Calculations on a 3-atom Ta cluster on bare CoSi2(111), ending in a Si-Co-Si trilayer (most stable of the structures adsorbed flat) with r2SCAN+rVV10 yield a shortest Ta-Ta distance within the cluster of 2.90 Å, a shortest distance to a surface Si atom of 2.49 Å, a net Bader charge on the cluster of 2.40 e, a net Hirshfeld spin moment on the cluster of 0.0 μB and an adhesion energy against the free cluster frozen in this shape (positive if bound) of 16.95 eV.

Calculations on a Cu(Hf) center in 1T-HfS2 with HSE06 yield a distance from the Cu atom to its nearest neighbour, S (charge +1) of 2.19 Å, a displacement of the Cu atom from the lattice site (charge +1) of 1.18 Å, a distance from the Cu atom to its nearest neighbour, S (charge -1) of 2.30 Å, a displacement of the Cu atom from the lattice site (charge -1) of 0.01 Å, a distance from the Cu atom to its nearest neighbour, S (charge -2) of 2.42 Å and a displacement of the Cu atom from the lattice site (charge -2) of 0.01 Å.

With r2SCAN, we obtain for a Zn atom (with a share of the trapped electrons; neighbours O at 1.90, 1.94 and 2.04 Å; nearest metal In at 2.53 Å; 2.26 Å from the defect) at interstitial H (charge -1; as a hydroxyl; nearest metals Zn at 2.3 Å, Zn at 2.4 Å, Zn at 2.5 Å, In at 2.5 Å and Zn at 2.8 Å) in amorphous In-Ga-Zn oxide (In:Ga:Zn = 5:1:6) (remark: not checked against measurements; a learned potential made the glass; it may ionize in a larger cell; metals trap two of the electrons, and in HSE06 such forms are almost never as stable as charge +1; without the cell's charged background, about 0.2 eV higher per unit of positive charge; with the core hole its sign may differ) an initial-state Zn 1s binding-energy shift (relative to its element's mean in the defect-free film) of 0.59 eV and an initial-state Zn 1s binding-energy shift (relative to the same atom without the defect) of 0.63 eV.

With HSE06 ΔSCF, we obtain for an O atom (bonded to 2 Si at 1.61 to 1.68 Å with an angle of 135°; 1.6 Å from the defect's centre; 0.1 Å into the Si from the interface) at a Si dangling bond (backed by two Si and one O) (charge +1; 1.0 Å into the Si from the interface) in a stack of Si(001)–HfSiO4 interface (remark: atoms' shifts narrowly missed their lab check; one small model of the interface; includes this model's interface dipole) a core-level O 1s binding-energy shift (relative to the mean line inside the amorphous HfSiO4 without the defect) of 0.43 eV.

Calculations on a gain peak (mostly the O-H stretch of OH bonded to Hf; the higher in wavenumber of 2 such) in the infrared difference spectrum (after less before, reacting groups only, field normal to the surface, 20 cm-1 line width) of the step O-HfCl2(OH)* + H2O → O-HfCl(OH)2* + HCl (earlier: HfCl4 binds at O-H and loses Cl as HCl, then H2O replaces the grafted group's Cl with OH, releasing HCl) on SiO2(101) (α-cristobalite, 4.9 single silanols/nm²) (supercell cross-section 1.6 nm²) with r2SCAN+rVV10 (remark: not checked against measurements; the product may have lower forms) yield an infrared intensity gained (per cell, as that of one line of the same height) of 97 km/mol.

Calculations on an O atom (of a hydroxyl; neighbours In at 2.26 Å (which has 6 O), In at 2.30 Å (5 O), In at 2.33 Å (6 O); H at 1.007 Å; 1.01 Å from the defect) at interstitial H (charge +1; as a hydroxyl; nearest metals In at 2.6 Å, In at 2.7 Å, In at 2.8 Å, In at 2.9 Å and In at 3.0 Å) in amorphous In-Zn-O with In:Zn = 5:1 with r2SCAN ΔSCF (remark: a learned potential made the glass; without the cell's charged background, about 0.2 eV higher per unit of positive charge) yield a core-level O 1s binding-energy shift (relative to its element's mean in the defect-free film) of 1.24 eV.

With r2SCAN+rVV10, we obtain for the reaction Si-H* + V(NMe2)4 → Si-V(NMe2)3* + HNMe2 (ligand exchange on a hydrogen-ended surface) on Si(100)-(2×1)-H with singly H-terminated dimer atoms (periodic surface cell, 1.18 nm²) a H-N distance at the transition state (a bond that the reaction forms) of 1.36 Å, a V-Si distance at the transition state (a bond that the reaction forms) of 4.36 Å, a Si-H distance at the transition state (a bond that the reaction breaks) of 1.79 Å, a V-N distance at the transition state (a bond that the reaction breaks) of 1.98 Å and a lower bound on the transition state's imaginary frequency of 936 cm-1.

With RPBE on rescaled r2SCAN geometries, we obtain for one C atom captured by the Ir monovacancy in tetragonal IrO2 [P4_2/mnm] (C adjacent to 3 O, counting the cost of creating the vacancy, diamond as C source, pure Ir as sink for the removed atom) (remark: not checked against measurements) a solution energy (without zero-point energy) of 1.77 eV.